O vacancy near the interface of nitrided SiO2 on 4H-SiC(11-20), 0.6 Å into the amorphous SiO2 from interface 1, at a site bonded to 2 Si | DFT (r2SCAN) (remark: one site in one model; one charge is only metastable; the same calculation in HSE06 missed its lab check) | transition level above valence band of 4H-SiC (+2/+1): -0.13 eV | transition level above valence band of 4H-SiC (+2/0): -0.14 eV | transition level above valence band of 4H-SiC (+1/0): -0.14 eV | transition level above valence band of 4H-SiC (0/-1): 4.24 eV